Calculated properties

- ordered Hg0.4Zn0.6S0.8Se0.2 (R3m): PET-MAD-S 1.6 (machine-learned potential) Voigt–Reuss–Hill shear modulus 22.78 GPa, VRH Young's modulus 60.97 GPa, elastic constant C11 88.52 GPa, elastic constant C12 46.57 GPa, elastic constant C13 43.25 GPa, elastic constant C33 126.8 GPa